Computed values

non-crystalline SiO2 carrying 4.1 fluorine atoms per nm² of surface, Cl atom (in BCl2; bonded to B; one of 2 alike) of reacted BCl3 (split into BCl2 (on O) and Cl (on Si)), adsorbed at an areal density of 0.69/nm² by HSE06 ΔSCF on r2SCAN+rVV10 geometries (remark: not checked against measurements; one small patch, and a learned potential made the glass; the surface is metastable, as it has a lower form; other products may be lower) → ΔBE(Cl 2p3/2) vs. Cl bonded to B in BCl3(g) -0.57 eV